Computed values

| formula | space group | theory | result |
|---|---|---|---|
| NaBi3O4At2 | Amm2 | r2SCAN with spin–orbit coupling | hole-band spin splitting 0.00 meV; SOC-induced conduction-band spin splitting 340 meV; conduction band spin splitting parameter α_c 2.5 eV Å |
| C15H16Cl4S2Sn | C2/c | r2SCAN with spin–orbit coupling | hole-band spin splitting 0.00 meV; spin-splitting parameter α of the valence band 0.00 eV Å; SOC-induced conduction-band spin splitting 0.00 meV; conduction band spin splitting parameter α_c 0.00 eV Å |
| K2CaZn2O4 | C2/m | r2SCAN with spin–orbit coupling | hole-band spin splitting 0.00 meV; spin-splitting parameter α of the valence band 0.00 eV Å; SOC-induced conduction-band spin splitting 0.00 meV; conduction band spin splitting parameter α_c 0.00 eV Å |
| LaAg2F11 | Ibam | r2SCAN with spin–orbit coupling | hole-band spin splitting 0.00 meV; spin-splitting parameter α of the valence band 0.00 eV Å; SOC-induced conduction-band spin splitting 0.00 meV; conduction band spin splitting parameter α_c 0.00 eV Å |
| Ba2SrSb2 | P-3m1 | r2SCAN with spin–orbit coupling | hole-band spin splitting 0.00 meV; spin-splitting parameter α of the valence band 0.00 eV Å; SOC-induced conduction-band spin splitting 0.00 meV; conduction band spin splitting parameter α_c 0.00 eV Å |
| K4RaH6 | Cmcm | r2SCAN with spin–orbit coupling | hole-band spin splitting 0.00 meV; spin-splitting parameter α of the valence band 0.00 eV Å; SOC-induced conduction-band spin splitting 0.00 meV; conduction band spin splitting parameter α_c 0.00 eV Å |
| C3H6P2O3 | Pmn21 | r2SCAN with spin–orbit coupling | hole-band spin splitting 0.00 meV; SOC-induced conduction-band spin splitting 1 meV |
| LaBiO3 | P21/m | r2SCAN with spin–orbit coupling | hole-band spin splitting 0.00 meV; spin-splitting parameter α of the valence band 0.00 eV Å; SOC-induced conduction-band spin splitting 0.00 meV; conduction band spin splitting parameter α_c 0.00 eV Å |
| Zr2I3Cl3 | Amm2 | r2SCAN with spin–orbit coupling | hole-band spin splitting 1 meV; spin-splitting parameter α of the valence band 0.10 eV Å; SOC-induced conduction-band spin splitting 8 meV; conduction band spin splitting parameter α_c 0.08 eV Å |
| C20H30Br2Th | Fmm2 | r2SCAN with spin–orbit coupling | hole-band spin splitting 3 meV; SOC-induced conduction-band spin splitting 17 meV |
| Ag3OF | P21/c | r2SCAN with spin–orbit coupling | hole-band spin splitting 0.00 meV; spin-splitting parameter α of the valence band 0.00 eV Å; SOC-induced conduction-band spin splitting 0.00 meV; conduction band spin splitting parameter α_c 0.00 eV Å |
| Na2MgSi5O12 | P2/c | r2SCAN with spin–orbit coupling | hole-band spin splitting 0.00 meV; spin-splitting parameter α of the valence band 0.00 eV Å; SOC-induced conduction-band spin splitting 0.00 meV; conduction band spin splitting parameter α_c 0.00 eV Å |
| RbKAgCl3 | P21/m | r2SCAN with spin–orbit coupling | hole-band spin splitting 0.00 meV; spin-splitting parameter α of the valence band 0.00 eV Å; SOC-induced conduction-band spin splitting 0.00 meV; conduction band spin splitting parameter α_c 0.00 eV Å |
| C10H8CdN2O2S2 | P21/c | r2SCAN with spin–orbit coupling | hole-band spin splitting 0.00 meV; spin-splitting parameter α of the valence band 0.00 eV Å; SOC-induced conduction-band spin splitting 0.00 meV; conduction band spin splitting parameter α_c 0.00 eV Å |
| YSc3(BO3)4 | P-1 | r2SCAN with spin–orbit coupling | hole-band spin splitting 0.00 meV; spin-splitting parameter α of the valence band 0.00 eV Å; SOC-induced conduction-band spin splitting 0.00 meV; conduction band spin splitting parameter α_c 0.00 eV Å |
| RbLiPbCl4 | P21/m | r2SCAN with spin–orbit coupling | hole-band spin splitting 0.00 meV; spin-splitting parameter α of the valence band 0.00 eV Å; SOC-induced conduction-band spin splitting 0.00 meV; conduction band spin splitting parameter α_c 0.00 eV Å |
| C6H12N2O3 | P-1 | r2SCAN with spin–orbit coupling | hole-band spin splitting 0.00 meV; spin-splitting parameter α of the valence band 0.00 eV Å; SOC-induced conduction-band spin splitting 0.00 meV; conduction band spin splitting parameter α_c 0.00 eV Å |
| Cu6GeWSe8 | P63mc | r2SCAN with spin–orbit coupling | hole-band spin splitting 0.00 meV; SOC-induced conduction-band spin splitting 0.00 meV; conduction band spin splitting parameter α_c 0.12 eV Å |
| C26H32CaN2O14P2 | P-1 | r2SCAN with spin–orbit coupling | hole-band spin splitting 0.00 meV; spin-splitting parameter α of the valence band 0.00 eV Å; SOC-induced conduction-band spin splitting 0.00 meV; conduction band spin splitting parameter α_c 0.00 eV Å |
| K2HgCl4·H2O | Pbam | r2SCAN with spin–orbit coupling | hole-band spin splitting 0.00 meV; spin-splitting parameter α of the valence band 0.00 eV Å; SOC-induced conduction-band spin splitting 0.00 meV; conduction band spin splitting parameter α_c 0.00 eV Å |
| CsNa2Cd2F7 | I4/mmm | r2SCAN with spin–orbit coupling | hole-band spin splitting 0.00 meV; spin-splitting parameter α of the valence band 0.00 eV Å; SOC-induced conduction-band spin splitting 0.00 meV; conduction band spin splitting parameter α_c 0.00 eV Å |
| C12H14Cl2N2O8 | P-1 | r2SCAN with spin–orbit coupling | hole-band spin splitting 0.00 meV; spin-splitting parameter α of the valence band 0.00 eV Å; SOC-induced conduction-band spin splitting 0.00 meV; conduction band spin splitting parameter α_c 0.00 eV Å |
| ThSe2Cl2 | C2/m | r2SCAN with spin–orbit coupling | hole-band spin splitting 0.00 meV; spin-splitting parameter α of the valence band 0.00 eV Å; SOC-induced conduction-band spin splitting 0.00 meV; conduction band spin splitting parameter α_c 0.00 eV Å |
| K2Zr2O5 | Pnna | r2SCAN with spin–orbit coupling | hole-band spin splitting 0.00 meV; spin-splitting parameter α of the valence band 0.00 eV Å; SOC-induced conduction-band spin splitting 0.00 meV; conduction band spin splitting parameter α_c 0.00 eV Å |